Calculated properties

trigonal La2O2Te (lanthanum oxytelluride) (P-3m1, trigonal) | DFT (r2SCAN) | formation energy -3.19 eV/atom
tetragonal Pd2Cu10AgAu11 (P4/mmm, tetragonal) | DFT (r2SCAN) | formation energy -0.07 eV/atom
hexagonal TaPtAl (P63/mmc, hexagonal) | DFT (r2SCAN) | volume 15.8 Å³/atom
Sn3Ge19Si4 (R3) | r2SCAN+rVV10 | volume 23.3 Å³/atom